DFT results

| Formula | Symmetry | Case | Method | Remark | Result |
|---|---|---|---|---|---|
| rock-salt scandium nitride | Fm-3m | -1.5% biaxial strain in the (001) plane | PET-MAD-S 1.6 (machine-learned potential) | - | frequency of the lowest Γ-point optical mode (negative values denote imaginary frequencies) 342.8 cm⁻¹ |
| InGaSe2 | P63mc | - | r²SCAN+rVV10 | - | frequency of the lowest Γ-point optical mode (negative values denote imaginary frequencies) 17.67 cm⁻¹ |
| K2TaNbO6 | P4/mmm | at 2 GPa | PBEsol | - | frequency of the lowest Γ-point optical mode (negative values denote imaginary frequencies) -149.0 cm⁻¹; mean high-frequency relative permittivity 5.960 |
| lead scandium niobate | P4/mmm | - | SevenNet-0+D3(BJ) (machine-learned potential) | - | frequency of the lowest Γ-point optical mode (negative values denote imaginary frequencies) -192.9 cm⁻¹ |
| Ge2ZrTiO6 | Pmm2 | - | MACE-MPA-0 (machine-learned potential) | doubtful: it relaxed to a cell whose proportions differ from the given one's by over 8% | frequency of the lowest Γ-point optical mode (negative values denote imaginary frequencies) -178.8 cm⁻¹ |
| rock-salt zirconium nitride | Fm-3m | +2% biaxial strain in the (001) plane | PBE | - | frequency of the lowest Γ-point optical mode (negative values denote imaginary frequencies) 423.5 cm⁻¹ |
| WMoSe4 | P-6m2 | +2.4% biaxial strain in the (0001) plane | GFN1-xTB (tight binding) | - | frequency of the lowest Γ-point optical mode (negative values denote imaginary frequencies) 17.38 cm⁻¹ |
| In5ScN6 | Pmm2 | - | MACE-MPA-0 (machine-learned potential) | - | frequency of the lowest Γ-point optical mode (negative values denote imaginary frequencies) 58.69 cm⁻¹ |
| ThRh2 | P6_3/mmc | at 1.5 GPa | r2SCAN | - | frequency of the lowest Γ-point optical mode (negative values denote imaginary frequencies) 62.06 cm⁻¹ |
| YAlN2 | R-3m | - | PET-MAD-S 1.6 (machine-learned potential) | - | frequency of the lowest Γ-point optical mode (negative values denote imaginary frequencies) 176.4 cm⁻¹ |
| CdZnW2O8 | P2 | - | PET-MAD-S 1.6 (machine-learned potential) | - | frequency of the lowest Γ-point optical mode (negative values denote imaginary frequencies) 63.02 cm⁻¹ |
| rutile tin dioxide | - | +3.6% biaxial strain in the (001) plane, other dimensions held | PET-OMat-S+D3(BJ) (machine-learned potential) | - | frequency of the lowest Γ-point optical mode (negative values denote imaginary frequencies) 136.9 cm⁻¹ |